We ran DFT-PBEsol on BiNbLi2O6 [R3, #146] (ε_biax = +2% in the (0001) plane, all other strains zero) and found that its mean nearest-neighbour distance is 1.964 angstrom, its minimum first-shell coordination distance d_min of O is 1.848 angstrom and its maximum first-shell bond length around oxygen is 2.332 angstrom.

We ran DFT-PBEsol on Si3GeSn2 [Cm, #8] (-2.25% [001] uniaxial strain, lateral dimensions fixed) and found that its mean nearest-neighbour distance is 2.436 angstrom, its minimum first-shell coordination distance d_min of Sn is 2.516 angstrom and its maximum first-shell bond length around tin is 2.739 angstrom.

When GaAl3Sb4 [P-43m, #215] (ε_biax = +2% in the (001) plane, all other strains zero) is calculated with DFT-PBEsol, the mean nearest-neighbour distance is 2.695 angstrom, the minimum first-shell coordination distance d_min of Ga is 2.692 angstrom and the maximum first-shell bond length around gallium is 2.692 angstrom.

When V2ZrHfSi4 [Pmmm, #47] (in the unit cell of HfZrTi2Si4) is calculated with DFT-PBEsol, the mean nearest-neighbour distance is 2.603 angstrom and the average distance from the V site to its 12 nearest neighbors is 2.750 angstrom.

We ran DFT-PBEsol on Ag5NiSn2 [Pmm2] (+6.75% shear strain between [001] and [010]) and found that its mean nearest-neighbour distance is 2.775 angstrom, its minimum first-shell coordination distance d_min of Ag is 2.778 angstrom and its maximum first-shell bond length around silver is 3.176 angstrom.

We ran DFT-PBE on In2TeS [Ima2, #46] (applied [100]–[010] shear of +6.75%) (remark: doubtful) and found that its mean nearest-neighbour distance is 2.821 angstrom, its minimum first-shell coordination distance d_min of Te is 2.837 angstrom and its maximum first-shell bond length around tellurium is 2.845 angstrom.

We ran DFT-PBEsol on AgSc2GeN4 [P-6m2, #187] (applied [0001]–[11-20] shear of +0.75%) and found that its mean nearest-neighbour distance is 2.032 angstrom, its minimum first-shell coordination distance d_min of Ag is 2.073 angstrom and its maximum first-shell bond length around silver is 2.073 angstrom.

We ran DFT-PBEsol on W2Zr3Si3 [P63/mcm, #193] (applied [11-20]–[1-100] shear of +3.6%) and found that its mean nearest-neighbour distance is 2.652 angstrom, its minimum first-shell coordination distance d_min of Si is 2.650 angstrom and its maximum first-shell bond length around silicon is 3.075 angstrom.

When Ga3P2As [P3m1, #156] (in the unit cell of Al3P2As) is calculated with DFT-PBEsol, the mean nearest-neighbour distance is 2.379 angstrom and the average distance from the Ga site to its 4 nearest neighbors is 2.398 angstrom.

When RuZrSr2O6 [I4/m, #87] (ε_biax = +4.5% in the (001) plane, all other strains zero) is calculated with DFT (r2SCAN), the mean nearest-neighbour distance is 2.183 angstrom, the minimum first-shell coordination distance d_min of Ru is 1.974 angstrom and the maximum first-shell bond length around ruthenium is 2.069 angstrom.

When InSbTe3 [C2/m] (on the lattice of BiSbTe3) is calculated with PBE+D3(BJ), the mean nearest-neighbour distance is 2.906 angstrom and the average distance from the In site to its 5 nearest neighbors is 3.039 angstrom.

When PtNi3Si4 [Pm, #6] (applied [100]–[010] shear of +2.25%) is calculated with DFT-PBE, the mean nearest-neighbour distance is 2.317 angstrom, the minimum first-shell coordination distance d_min of Si is 2.261 angstrom and the maximum first-shell bond length around silicon is 2.805 angstrom.

When Ta2Ag [P-3m1] (on the lattice of Mo2Ag) is calculated with DFT-PBE, the mean nearest-neighbour distance is 2.628 angstrom and the average distance from the Ta site to its 14 nearest neighbors is 2.949 angstrom.

We ran DFT-PBEsol on a two-dimensional crystal of Nb3S5Te and found that its mean nearest-neighbour distance is 2.488 angstrom, its distance between the outermost atomic planes is 3.547 angstrom, its length of lattice vector a is 5.782 angstrom and its average distance from the Nb site to its 6 nearest neighbors is 2.513 angstrom.

We ran DFT-PBE on sodium disilicate [P4/mmm, #123] (ε_biax = +1% in the (100) plane, all other strains zero) and found that its mean nearest-neighbour distance is 1.896 angstrom, its minimum first-shell coordination distance d_min of O is 1.702 angstrom and its maximum first-shell bond length around oxygen is 1.767 angstrom.

We ran DFT-PBEsol on AlGa4InN6 [Cm, #8] (ε_biax = +2% in the (010) plane, all other strains zero) and found that its mean nearest-neighbour distance is 1.967 angstrom, its minimum first-shell coordination distance d_min of Ga is 1.948 angstrom and its maximum first-shell bond length around gallium is 2.042 angstrom.